Task: estimate the r²SCAN+SOC result for Nb4RuAlC2 (niobium ruthenium aluminum carbide) (#187).
Answer: volume per atom 14.2 Å³ per atom

Q: What does r²SCAN give for Br2F2PdRb2 (#25)?
A: The crystal density is 4.066 g/cm^3, the average distance from each atom to its closest neighbor is 2.398 Å, the length of lattice vector a is 4.001 Å, the lattice parameter b is 6.986 Å, the c is 6.943 Å and the d_avg (Br site to first-shell neighbours) is 2.392 Å.

Q: What does HSE give for Hf2C (hafnium carbide) (#162)?
A: The mean density of states in a window of roughly ±0.2 eV centred on EF is 0.636 states/eV per atom.

Q: What does r²SCAN+D3(BJ)-ATM give for La3As2 (lanthanum arsenide) (#12)?
A: The mean density of states in a window of roughly ±0.4 eV centred on EF is 0.773 states/eV per atom.